{"compound": "AgAuCaGe2", "space_group": "I-4m2", "system": "same cell size and shape as CaAuCuGe2", "method": "r2SCAN+rVV10", "electronic density of states near the Fermi level (within about 0.2 eV) [states/eV per atom]": 0.248}
{"compound": "Y2GeMoO8", "space_group": "I-4", "method": "GGA-PBEsol", "direction-averaged optical dielectric constant": 4.830, "n_avg (long-wavelength limit, mean over directions)": 2.198, "signed birefringence (n_ε − n_ω)": -0.088}